With DFT (r2SCAN), we obtain for orthorhombic BeGaAl2GeN5 in Cmc2_1 a crystal density of 4.52 g/cc, an E_hull (compound itself excluded from the hull) of 33 meV atom⁻¹ and a cohesive energy per atom of 5.22 eV per atom.
Calculations on rhombohedral ErCuOS in R-3m with DFT (r2SCAN) yield a crystal density of 7.74 g/cc and an E_hull (compound itself excluded from the hull) of 24 meV atom⁻¹.
With DFT (r2SCAN), we obtain for MnReO5 in P21/c a crystal density of 6.90 g/cc, an E_hull (compound itself excluded from the hull) of 74 meV atom⁻¹ and a cohesive energy per atom of 5.38 eV per atom.
Calculations on rhombohedral cesium nickel arsenide (Cs4NiAs2) in R-3m with DFT (r2SCAN) yield a crystal density of 3.96 g/cc, an E_hull (compound itself excluded from the hull) of -7 meV atom⁻¹ and a cohesive energy per atom of 2.31 eV per atom.
Calculations on triclinic zinc tin tantalum oxide (Zn2Sn3Ta2O13) in P-1 with DFT (r2SCAN) yield a crystal density of 7.42 g/cc, an E_hull (compound itself excluded from the hull) of 53 meV atom⁻¹ and a cohesive energy per atom of 5.49 eV per atom.
Calculations on orthorhombic chromium titanium oxide (CrTi23O48) in Pmmm with r2SCAN+U yield a crystal density of 4.26 g/cc and an E_hull (compound itself excluded from the hull) of 15 meV atom⁻¹.
With r2SCAN+rVV10, we obtain for rhombohedral In4TiSe2S6 in R3m a crystal density of 4.64 g/cc, an E_hull (compound itself excluded from the hull) of 44 meV atom⁻¹ and a cohesive energy per atom of 3.90 eV per atom.
With DFT (r2SCAN), we obtain for Ti5Pt2B8 in P-3m1 a crystal density of 7.92 g/cc, an E_hull (compound itself excluded from the hull) of 78 meV atom⁻¹, a cohesive energy per atom of 6.63 eV per atom and a N(E_F) of 0.19 per eV per atom.